Simulation summary

Within DFT-PBEsol, tetragonal Ca4Sc2Ga4O13 (space group I-42m, No. 121) is found to have a formation energy per atom of -2.61 eV/atom.
rock-salt TaC (space group Fm-3m) (-1.5% biaxial strain in the (110) plane, other dimensions held) was studied in DFT (r2SCAN), where its avg. NN distance rNN equals 2.198 angstrom, its distance from tantalum to the closest atom in its first coordination shell equals 2.198 angstrom and its longest Ta–X distance (X = first-shell neighbor) equals 2.215 angstrom.
Within OFR2, cubic PdZn3N (space group Pm-3m, No. 221) is found to have a calculated band gap Eg of 0.00 eV.
Within DFT (r2SCAN), Ti2NiB2 (space group P4/mbm) is found to have a mean atomic volume of 10.3 Å^3/atom.
Within DFT (r2SCAN), tetragonal CoSn2 (space group I4/mcm, No. 140) is found to have a unit-cell parameter a of 6.311 angstrom, a c lattice constant of 5.427 angstrom, a mass density of 9.107 g/cm^3, an avg. NN distance rNN of 2.714 angstrom and an average bond length from Sn to its 15 closest atoms of 3.138 angstrom. Measurements on it find a = 6.361, c = 5.45 Å (tetragonal).
NaBiF6 (space group R-3) was studied in PBEsol+D3(BJ), where its calculated band gap Eg equals 3.22 eV.
cubic CsAlH4 (space group F-43m, No. 216) was studied in PET-OMAD-S (machine-learned potential) (remark: without LO-TO splitting), where its highest-frequency Γ mode without LO–TO splitting equals 1726 1/cm.
tetragonal KNaS (space group P4/nmm, No. 129) was studied in DSH, where its calculated band gap Eg equals 4.82 eV.